formula & symmetry & system & functional & remark & result \\
\hline
tetragonal (P42/nmc) ZrO₂ doped with 6.25 at.% Ge (cation basis) & - & clamped to the polar phase's (001) plane at -3% biaxial strain, in its own lowest orientation, one quasi-random Zr30Ge2O64 cell & LDA & not checked against measurements & mean high-frequency relative permittivity 5.48 \\
free pair of neutral oxygen and barium atoms & - & lowest electronic state found, spin-unrestricted & scalar-relativistic r²SCAN & - & difference between the numbers of majority- and minority-spin electrons at 0.2 Å 2; difference between the numbers of majority- and minority-spin electrons at 0.3 Å 2; difference between the numbers of majority- and minority-spin electrons at 0.35 Å 2; difference between the numbers of majority- and minority-spin electrons at 0.4 Å 2; difference between the numbers of majority- and minority-spin electrons at 0.5 Å 2; difference between the numbers of majority- and minority-spin electrons at 0.6 Å 0.00 \\
gas-phase reaction HfCp2Cl2 + SiH3OH → Hf(OSiH3)Cp2Cl + HCl & - & second reactant: a molecular model of a lone silanol, in its smallest model; surface modeled: silica & transition-state theory with Eckart tunneling on ωB97M-V//ωB97X-D3(BJ) & not checked against measurements & log10 of the fraction of collisions leading to reaction at 100 °C (high-pressure limit) -6.7; log10 of the fraction of collisions leading to reaction at 200 °C (high-pressure limit) -6.5; log10 of the fraction of collisions leading to reaction at 300 °C (high-pressure limit) -6.4; log10 of the fraction of collisions leading to reaction at 400 °C (high-pressure limit) -6.3 \\
SiH4 adsorbed on bare amorphous Al2O3 & - & coverage 0.90 per nm², reacted: split into SiH3 (on O) and H (on Al), 1 Si-H bond opened & r²SCAN+rVV10 & not checked against measurements; one small patch, and a learned potential made the glass; other products may be lower & ΔE_ads, reactive, from the gas phase (exothermic < 0) -1.44 eV \\
ion-pair production in the gas phase (e + FeI₂(CO)₂ → FeI(CO)₂⁺ + I⁻ + e) & - & - & PBE0-D3(BJ)//ωB97X-D3(BJ) & not checked against measurements; a ground state's spin is unsure & 0 K thermochemical limit for the reaction 6.92 eV \\
a-Si₃N₄ with 4.3 NH₂/nm² and 4.3 NH/nm² & - & reaction C2F3O2* + H2O → CF3COOH + OH* at a full inhibitor layer of CF3COOH (bound by CF3COOH + NH2* → C2O2F3* + NH3; 3.4 per nm²), 1.16 nm² cell & r²SCAN+rVV10 & its edge-sharing tetrahedra may be unusually reactive; one patch of a glass that a learned potential made; the slab has a lower form & bond distance of the new O-Si bond in the final state 1.63 Å \\
an adlayer of (CH3)3CN on W(110) & - & 1.78 nm² cell & r²SCAN+rVV10//rev-vdW-DF2 & not checked against measurements & mean formation energy per adsorbate at 0.6 per nm², referenced to CH₄(g), NH₃(g) and H₂(g) 0.74 eV; mean formation energy per adsorbate at 1.1 per nm², referenced to CH₄(g), NH₃(g) and H₂(g) 0.70 eV; mean formation energy per adsorbate at 1.7 per nm², referenced to CH₄(g), NH₃(g) and H₂(g) 0.69 eV; mean formation energy per adsorbate at 2.2 per nm², referenced to CH₄(g), NH₃(g) and H₂(g) 0.67 eV; mean formation energy per adsorbate at 2.8 per nm², referenced to CH₄(g), NH₃(g) and H₂(g) 0.83 eV; mean formation energy per adsorbate at 3.4 per nm², referenced to CH₄(g), NH₃(g) and H₂(g) 1.02 eV \\
gas-phase reaction Mo(NMe2)4 + HF → MoF(NMe2)3 + HNMe2 & - & - & ωB97M(2)//PBE0-D3(BJ) & not checked against measurements & enthalpy of reaction at 298 K -44.4 kJ/mol \\
substitutional Ti on Ru sites at the Σ3 (111)[11̄0] STGB in CsCl-structured RuAl & - & 3.24 solute atoms per nm² & LAK + Landauer transport & the same calculation in r2SCAN missed its lab check on pure metals' clean boundaries; may not be converged & ΔRA relative to the clean boundary 0.82 fΩ m²; area-normalized resistance 2.35 fΩ m²; average electron reflection coefficient 76.6 %; area-normalized Landauer conductance 0.3255 ×10¹⁵ S/m² \\
free pair of neutral carbon and niobium atoms & - & lowest electronic state found, head-on collision, by centre-of-mass energy & scalar-relativistic MP2 & not checked against measurements & turning-point distance for a collision energy of 1000 eV 0.3989 Å; turning-point distance for a collision energy of 3000 eV 0.2542 Å \\
rutile-type TiO₂ with 1 substitutional Mg on the Ti sublattice and 1 vacancy on the O sublattice per 8-formula-unit cell & - & lowest arrangement found, (110) film at +2% biaxial strain, space group P1, the ideal rutile cell's axes a ≤ b, single domain at 0 K and fixed strain & LDA & the same calculation in r2SCAN+rVV10 missed its lab check; for one orientation of the dopants; the cell is polar, so this may be a frozen ferroelectric's response; undoped rutile TiO2 comes out much too soft & out-of-plane dielectric constant between fields of ±1 MV/cm 46.2; out-of-plane induced polarization at 1 MV/cm (stiffer sense) 3.92 μC/cm2; out-of-plane energy storage density at 1 MV/cm (stiffer polarity) 1.93 J/cm³ \\
rutile SnO₂ & P4₂/mnm & nitrogen dopant on an oxygen site, in its lowest form at each charge & HSE06 & not checked against measurements & variation in defect formation energy with Fermi level at the top of the valence band, charge state -1, isotropic volume change of -1.5% 69 meV; variation in defect formation energy with Fermi level at the top of the valence band, charge state -1, isotropic volume change of +1.5% -68 meV; formation enthalpy change of the defect in charge state -1 with -2% equibiaxial strain in the (001) plane, Fermi energy at the valence-band edge 116 meV; formation enthalpy change of the defect in charge state -1 with +2% equibiaxial strain in the (001) plane, Fermi energy at the valence-band edge -103 meV; formation energy relative to the unstrained crystal at -1% strain under [100] uniaxial stress, charge -1, Fermi energy at the valence band edge 14 meV; formation energy relative to the unstrained crystal at +1% strain under [100] uniaxial stress, charge -1, Fermi energy at the valence band edge -10 meV \\
the (32-51) twin boundary in WC-type TaN & - & - & r²SCAN & not checked against measurements & work of decohesion to relaxed, pristine free surfaces 3.76 J/m²; bulk cleavage energy on the grain boundary planes 6.73 J/m² \\
gas-phase dissociative ionization e⁻ + AlMe3 → AlMe2 + CH3⁺ + 2 e⁻ & - & - & PBE0-D3(BJ)//ωB97X-D3(BJ) & not checked against measurements & 0 K thermochemical limit for the reaction 13.37 eV \\
hydroxylated monoclinic ZrO₂ (1̄11) surface with a bridging OH density of 4.5 nm⁻² & - & reaction butanal → C4H8O* (in which its C bonds to the surface's O), 1.33 nm² cell & HSE06-D3(BJ)//r²SCAN+rVV10 & not checked against measurements & final-state energy with products adsorbed, relative to reactants at infinite separation -1.54 eV \\
clean TiN(100) surface & - & ordered monolayer of the phosphonic acid C8H19O3P (R-PO(OH)2 → RPO3* + H2, R = octyl) & optB88-vdW on rev-vdW-DF2 geometries & not checked against measurements; a small difference, which magnifies errors & grafting energy per additional molecule between grafting densities of 3.20 and 3.74 nm⁻² (negative = favourable) -1.9 eV; grafting energy per additional molecule between grafting densities of 3.74 and 4.48 nm⁻² (negative = favourable) -3.4 eV \\
AlAs & - & chlorine dopant on an arsenic site & HSE06 & - & highest stable defect charge state 2 e; lower end of the stable charge-state range 0.00 e \\
As_Si defect 3.3 Å beneath the Ni/Si-terminated (010) surface of NiSi & - & axes b < a < c & RPBE on rescaled rev-vdW-DF2 geometries & the same calculation in rev-vdW-DF2 missed its lab check on pure metals & formation energy of substitutional As at the Si site relative to AsH₃(g) − 3/2 H₂(g) and Si(s) 0.36 eV; energy of segregation from the corresponding site 5.0 Å deep to this site (negative if favorable) -0.01 eV \\
wurtzite AlN co-doped with Mg (16.7% of cation sites) and Hf (16.7% of cation sites) & - & stress-free, one quasi-random Al32Mg8Hf8N48 cell & r²SCAN+rVV10 & - & density 4.789 g/cm³; ω_eff,⊥ of the polar phonons (⊥ c) 610 cm-1; effective polar phonon frequency (∥ c) 504 cm-1 \\
OsSi & Pm3̄m & silicon-on-osmium antisite defect & r²SCAN & - & point-defect relaxation volume from a 108-site supercell calculation 1.8 Å^3; net atomic charge of antisite Si from Bader analysis 0.18 e \\
silicon (100) surface in the 2×1 reconstruction with one hydrogen atom at each end of every dimer & - & etch step (*Si)2(*SiH)CF + HF(g) → (*Si)2CHF + *SiHF (HF breaking the C-Si dimer bond; C in place of the reacting Si atom), 1.18 nm² cell & r²SCAN+rVV10 & not checked against measurements & binding energy of the reactant to the surface (negative if bound) -0.32 eV; E(product) − E(separated reactants) -2.22 eV \\
gas-phase dissociative electron attachment e⁻ + BMe2(AsH3) → BMe2⁻ + AsH3 & - & - & CCSD(T)//ωB97X-D3(BJ) & not checked against measurements; the neutral has a lower form & 0 K thermochemical limit for the reaction 0.30 eV \\
second transition state in the aqueous cleavage of the Si-H bond of Si(SiH3)3-H (a cluster model of silicon) by OH⁻ with N(CH3)4⁺ & - & 3 further explicit waters, etchant at 1 mol/L, its parts already together, associative path; at this point: Si-H breaks & B3LYP-D4/C-PCM & - & internuclear distance of the scissile Si–H bond to the leaving group 2.308 Å; imaginary-mode frequency ν_i (magnitude) 133 cm-1 \\
wurtzite GaN with P on 4.17% of the anion sites & - & stress-free, Ga48P2N46 cell & LDA & not checked against measurements & open-circuit LA velocity along c, v_L^D 8.04 km/s \\